First-principles data

When C/Nb(100) (single adatom) is calculated with transition-state theory on PBEsol with r2SCAN+rVV10's prefactor (remark: the same calculation in r2SCAN+rVV10 missed its lab check on barriers), the per-path rate constant for hopping in the lowest-barrier direction at 25 °C is 2.7e-20 s⁻¹, the per-path rate constant for hopping in the lowest-barrier direction at 100 °C is 9.9e-14 s⁻¹, the per-path rate constant for hopping in the lowest-barrier direction at 250 °C is 3.1e-06 s⁻¹ and the per-path rate constant for hopping in the lowest-barrier direction at 400 °C is 0.044 s⁻¹.
When a single Si adatom on bare RuAl(110) is calculated with transition-state theory on r2SCAN+rVV10 with rev-vdW-DF2's prefactor (remark: this method missed its lab check on barriers; the program warned about an electronic state; the slab's magnetism may be an artefact), the per-path rate constant for hopping in the lowest-barrier direction at 25 °C is 8.7e-11 s⁻¹, the per-path rate constant for hopping in the lowest-barrier direction at 100 °C is 3.8e-06 s⁻¹, the per-path rate constant for hopping in the lowest-barrier direction at 250 °C is 0.74 s⁻¹ and the per-path rate constant for hopping in the lowest-barrier direction at 400 °C is 640 s⁻¹.
When Rh/Au(111) (single adatom) is calculated with transition-state theory on r2SCAN+rVV10 (remark: this method missed its lab check on barriers; functionals disagree on its spin), the per-path rate constant for hopping in the lowest-barrier direction at 25 °C is 4.1e+10 s⁻¹ and the per-path rate constant for hopping in the lowest-barrier direction at 100 °C is 9.4e+10 s⁻¹.
When a single W adatom on Cu(110) under 3% of biaxial compression is calculated with transition-state theory on PBEsol with r2SCAN+rVV10's prefactor (remark: not checked against measurements; the adatom is metastable, as it's lower once it enters or rearranges the surface; the adatom is partly embedded, or the surface buckles under it; the prefactor is assumed, and may be tenfold off), the per-path rate constant for hopping in the lowest-barrier direction at 25 °C is 560000 s⁻¹, the per-path rate constant for hopping in the lowest-barrier direction at 100 °C is 1.5e+07 s⁻¹, the per-path rate constant for hopping in the lowest-barrier direction at 250 °C is 6.1e+08 s⁻¹ and the per-path rate constant for hopping in the lowest-barrier direction at 400 °C is 4.8e+09 s⁻¹.
When an isolated Al adatom on Al(111) with 0.25 ML of Pd substituted into the surface layer is calculated with transition-state theory on RPBE with r2SCAN+rVV10's prefactor (remark: not checked against measurements; the added element's arrangement is assumed), the per-path rate constant for hopping in the lowest-barrier direction at 25 °C is 18000 s⁻¹, the per-path rate constant for hopping in the lowest-barrier direction at 100 °C is 950000 s⁻¹, the per-path rate constant for hopping in the lowest-barrier direction at 250 °C is 9e+07 s⁻¹ and the per-path rate constant for hopping in the lowest-barrier direction at 400 °C is 1.1e+09 s⁻¹.